Simulation summary

Cd2InPN4 [Pmn21] by PBEsol (remark: doubtful: the gap is so narrow that the bands may be inverted) => hole mass (harmonic mean over directions) 1.038 m_e
Al$_{5}$P$_{4}$Sb [Imm2] by PBEsol => hole mass (harmonic mean over directions) 0.338 m_e, shear modulus (Hill average) 41.48 GPa, Young's modulus (Hill average) 105.7 GPa, Poisson's ratio (Hill average) 0.275, Vickers hardness (empirical estimate) 6.263 GPa
Pb$_{5}$Se$_{4}$Te [R$\bar{3}$m] by optB88-vdW (remark: doubtful) => hole mass (harmonic mean over directions) 0.129 m_e
CdSrBaB$_{2}$O$_{6}$ [Cm] by vdW-DF-C09 (remark: doubtful) => hole mass (harmonic mean over directions) 1.454 m_e
NaInS2 [P3m1] by r2SCAN (remark: doubtful) => hole mass (harmonic mean over directions) 0.751 m_e
C$_{2}$I$_{4}$S$_{2}$ [P2$_{1}$/c] by rVV10 => hole mass (harmonic mean over directions) 0.668 m_e
Al$_{2}$GaIn$_{3}$As$_{6}$ [Pmm2] by r2SCAN => hole mass (harmonic mean over directions) 0.136 m_e, shear modulus (Hill average) 36.28 GPa, Young's modulus (Hill average) 92.01 GPa, Poisson's ratio (Hill average) 0.268, Vickers hardness (empirical estimate) 5.478 GPa
Sc$_{2}$Se$_{2}$Te [Immm] by r2SCAN => hole mass (harmonic mean over directions) 0.256 m_e
Ga$_{2}$B$_{3}$P$_{5}$ [Imm2] by r2SCAN => hole mass (harmonic mean over directions) 0.350 m_e
Zn$_{3}$Mg$_{3}$S$_{2}$Te$_{4}$ [Cm] by r2SCAN (remark: doubtful) => hole mass (harmonic mean over directions) 0.527 m_e
GeSn$_{2}$S$_{3}$Se$_{3}$ [R3] by HSE06+D3(BJ) (remark: doubtful) => hole mass (harmonic mean over directions) 0.521 m_e
CsRb3Tl2Ag2Te4 [Pm] by r2SCAN => hole mass (harmonic mean over directions) 0.986 m_e
Mg$_{2}$Ge$_{2}$PN$_{3}$ [C2] by PBEsol (remark: doubtful) => hole mass (harmonic mean over directions) 0.962 m_e
Al$_{2}$InLaN$_{4}$ [I$\bar{4}$] by LDA => hole mass (harmonic mean over directions) 1.093 m_e
ScAg3As2O8 [C2/m] by PBEsol (remark: doubtful) => hole mass (harmonic mean over directions) 3.153 m_e
KFrCl$_{2}$ [R$\bar{3}$m] by r2SCAN (remark: doubtful) => hole mass (harmonic mean over directions) 1.636 m_e
La4O4TeS [Cmmm] by PBEsol (remark: doubtful) => hole mass (harmonic mean over directions) 0.603 m_e
SrHSI [P6$_{3}$mc] by TPSS (remark: doubtful) => hole mass (harmonic mean over directions) 1.075 m_e
SnSrF$_{6}$ [R$\bar{3}$] by SG4 (remark: doubtful) => hole mass (harmonic mean over directions) 6.695 m_e
Pb$_{3}$SeO$_{4}$I$_{2}$ [Amm2] by r2SCAN+rVV10 (remark: doubtful) => hole mass (harmonic mean over directions) 0.810 m_e
ZnHgSi$_{2}$P$_{4}$ [I$\bar{4}$] by PBEsol => hole mass (harmonic mean over directions) 0.274 m_e, shear modulus (Hill average) 48.54 GPa, Young's modulus (Hill average) 123.2 GPa, elastic constant C11 133.9 GPa, elastic constant C12 64.35 GPa
Ca$_{2}$SiGeO$_{6}$ [Fm$\bar{3}$m] by r2SCAN (remark: doubtful) => hole mass (harmonic mean over directions) 0.912 m_e
LiScRhP [F-43m] by MS2 => hole mass (harmonic mean over directions) 0.322 m_e
TlRbSe [F-43m] by PBEsol => hole mass (harmonic mean over directions) 0.967 m_e, elastic constant C11 32.20 GPa, elastic constant C12 15.42 GPa, elastic constant C44 -4.44 GPa
Cd$_{2}$ZnTe$_{3}$ [Cmc2$_{1}$] by PBEsol => hole mass (harmonic mean over directions) 0.184 m_e, shear modulus (Hill average) 16.41 GPa, Young's modulus (Hill average) 43.78 GPa, highest zone-centre vibration of the computed cell 176.6 cm⁻¹, energy of mixing from ZnTe and CdTe in the P63mc structure 1.889 meV/atom, Poisson's ratio (Hill average) 0.334
Pb2Mg2SeSTe2 [Pm] by N12 => hole mass (harmonic mean over directions) 0.333 m_e
AlIn$_{4}$P$_{4}$As [I$\bar{4}$m2] by r2SCAN => hole mass (harmonic mean over directions) 0.199 m_e
HfSr$_{6}$O$_{8}$ [Fm$\bar{3}$m] by PBEsol (remark: doubtful) => hole mass (harmonic mean over directions) 1.271 m_e
HgB$_{2}$C$_{8}$N$_{8}$ [P$\bar{3}$m1] by HSE06+D3(BJ) (remark: doubtful) => hole mass (harmonic mean over directions) 3.112 m_e
PbZn3Se4 [P-43m] by TM (remark: doubtful: the gap is so narrow that the bands may be inverted) => hole mass (harmonic mean over directions) 0.653 m_e
Ba2CdWO6 [I4/m] by MS-PBEl (remark: doubtful) => hole mass (harmonic mean over directions) 1.030 m_e
Rb2PdO2 [Cmc21] by r2SCAN+D3(BJ)-ATM => hole mass (harmonic mean over directions) 2.230 m_e